Simulation summary

compound & space group & theory & result & observed \\
\hline
Zn3BeAlAsS4 & P1 & r²SCAN & mass density 3.79 g/cm3; decomposition energy ΔE$_{d}$ (compound minus competing phases) 38 meV per atom; crystal binding energy relative to isolated atoms 3.57 eV atom⁻¹ & - \\
Sc$_{2}$AsSe & R$\bar{3}$m & r²SCAN & mass density 4.94 g/cm3; decomposition energy ΔE$_{d}$ (compound minus competing phases) 6 meV per atom; crystal binding energy relative to isolated atoms 5.12 eV atom⁻¹; density of states at the Fermi level 0.42 per eV per atom & - \\
Sn7As18 & R-3m & r²SCAN+rVV10 & mass density 5.73 g/cm3; decomposition energy ΔE$_{d}$ (compound minus competing phases) 53 meV per atom; crystal binding energy relative to isolated atoms 3.18 eV atom⁻¹; density of states at the Fermi level 0.22 per eV per atom & - \\
RbTlCa$_{6}$Nb$_{16}$O$_{32}$ & P1 & GGA-PBEsol & mass density 5.77 g/cm3; decomposition energy ΔE$_{d}$ (compound minus competing phases) 9 meV per atom; density of states at the Fermi level 0.08 per eV per atom & - \\
PbFCl-type DyOCl & - & r²SCAN+rVV10 & mass density 7.19 g/cm3; decomposition energy ΔE$_{d}$ (compound minus competing phases) -122 meV per atom & - \\
kutnohorite CaMn(CO$_{3}$)$_{2}$ & - & r²SCAN+U & mass density 3.18 g/cm3; decomposition energy ΔE$_{d}$ (compound minus competing phases) -1 meV per atom & density = 3.1 g/cm³ (kutnahorite) \\
ThBi$_{2}$ & Pnma & r²SCAN+rVV10 & mass density 11.27 g/cm3; decomposition energy ΔE$_{d}$ (compound minus competing phases) 8 meV per atom; crystal binding energy relative to isolated atoms 4.46 eV atom⁻¹; density of states at the Fermi level 0.10 per eV per atom & - \\
NiGa$_{16}$TiSn$_{6}$O$_{40}$ & P1 & r²SCANh & mass density 5.77 g/cm3; decomposition energy ΔE$_{d}$ (compound minus competing phases) 104 meV per atom & - \\